{"compound": "Cs6PoO6", "space_group": "R-3", "method": "r2SCAN", "mean atomic volume [Å³/atom]": 24.8}